Simulation summary

When a Te_{As} center (site 1 of 4) in GaAl4NAs4 (space group No. 8) (1/20 substitution) is calculated with HLE16, the calculated largest energy gap near the Fermi level is 0.884 eV and the calculated energy gap between occupied and unoccupied states is 0.000 eV.
When the (001) surface of Pt4NiCu4 (space group No. 139) (3.7 Å slab) is calculated with PET-OMat-S (machine-learned potential), the E_surf is 1.79 J m⁻².
When an In_{Ir} center in Sc2IrAg (space group No. 123) (1/8 substitution) is calculated with r2SCAN meta-GGA, the substitutional energy is 0.98 eV.
We ran r²SCAN+rVV10 on a neutral S interstitial in Cu2CdSnS3Se (space group Cm) (32-atom cell, from the pure elements) (remark: doubtful: it includes the strain energy of another functional's geometry) and found that its ΔEf is 1.50 eV.
We ran DFT-LDA on an Al_{Cr} center in 2H-chromium disulfide (space group No. 194) (1/8 substitution) (remark: doubtful: it includes the strain energy of another functional's geometry) and found that its substitutional energy is 2.87 eV.
We ran HSE06 hybrid DFT on a neutral Va_{Cs} center in CsB3H3 (space group No. 225) (28-site supercell) and found that its calculated largest energy gap near the Fermi level is 4.468 eV, its calculated energy gap between occupied and unoccupied states is 0.000 eV, its net magnetic moment of the simulation cell (spin only) is 1 Bohr magnetons and its maximum local spin moment is 0.023 Bohr magnetons.
When MnCoNi2 (space group I4/mmm) is calculated with MEAM (force field), the lowest optical phonon frequency at Γ (imaginary shown as negative) is 197.3 1/cm.
When Pd3Au3Ga2 (space group P-62m) is calculated with HSE06 hybrid DFT, the DOS near EF (about ±0.2 eV) is 0.382 states/eV per atom.